According to EAM (force field), FeCo2 (space group I4/mmm) (remark: without LO-TO splitting) has a highest Γ-point phonon frequency of 262 cm⁻¹. At the PET-OMAD-S (machine-learned potential) level, In4BAsSb4 (space group R3m) (remark: without LO-TO splitting) shows a highest Γ-point phonon frequency of 517 cm⁻¹. According to DFT-LDA, SrAu5 (space group P6/mmm) (remark: without LO-TO splitting) has a highest Γ-point phonon frequency of 192 cm⁻¹. At the MACE-MPA-0 (machine-learned potential) level, zirconium diselenide (space group Fm-3m) (remark: without LO-TO splitting) shows a highest Γ-point phonon frequency of 133 cm⁻¹.